compound	space group	case	method	remark	result
wurtzite GaN	P63mc	Li on Ga's site next to Mg on Ga's site, net spin 1 μB at charge 0 and 2 μB at charge -1, in a metastable form at charge -1	DD-r²SCAN	such values missed their lab check	emission width at 0 K (hole capture at charge -1) 0.44 eV
elemental silicon (Si)	-	carbon-aluminum pair (C<sub>i</sub>–Al<sub>Si</sub>), total spin moment of 1 μB in the 0 charge state and 0 μB in the -1 charge state, with a metastable structure in the -1 charge state	DFT (r2SCAN)	such values missed their lab check	emission width at 0 K (hole capture at charge -1) 0.11 eV
monoclinic hafnium(IV) oxide	-	copper-lanthanum pair (Cu<sub>i</sub>–La<sub>Hf</sub>), total spin moment of 0 μB in the 0 charge state and 1 μB in the -1 charge state, with a metastable structure in the 0 charge state	DD-r²SCAN	one charge is never the lowest (negative U); the host also self-traps holes; such values missed their lab check	emission width at 0 K (hole capture at charge -1) 0.56 eV
beta-gallium sesquioxide	C2/m	sodium replacing gallium (NaGa), 6-fold O-coordinated Ga site, mean distance 2.00 Å, total magnetic moment 1 μB for q = -1 and 0 μB for q = -2	HISS	the host also self-traps holes; such values missed their lab check	emission width at 0 K (hole capture at charge -2) 0.55 eV
4H-carborundum	-	zinc replacing silicon (ZnSi), hexagonal Si site, net spin 2 μB at charge 0 and 1 μB at charge -1, metastable configuration at charges 0 and -1	hybrid DFT (HSE06)	the spin is unsure; such values missed their lab check	emission width at 0 K (hole capture at charge -1) 0.32 eV
magnesium monoxide (MgO)	-	carbon replacing oxygen (CO), total spin moment of 0 μB in the +6 charge state and 1 μB in the +5 charge state	HISS	it has rearranged away from the named sites; one charge is never the lowest (negative U); an unsure charge correction; such values missed their lab check	emission width at 0 K (electron capture at charge +6) 0.74 eV
aluminium nitride (AlN)	-	hydrogen-calcium pair (H<sub>i</sub>–Ca<sub>Al</sub>), total spin moment of 1 μB in the -1 charge state and 0 μB in the -2 charge state	hybrid DFT (HSE06)	one charge is never the lowest (negative U); the pair isn't bound at some charges; such values missed their lab check	emission width at 0 K (electron capture at charge -1) 0.73 eV; emission width at 0 K (hole capture at charge -2) 0.60 eV
α-aluminum(III) oxide	-	technetium replacing aluminum (TcAl), total spin moment of 3 μB in the +1 charge state and 2 μB in the 0 charge state	hybrid DFT (HSE06)	such values missed their lab check	emission width at 0 K (electron capture at charge +1) 0.73 eV; emission width at 0 K (hole capture at charge 0) 0.73 eV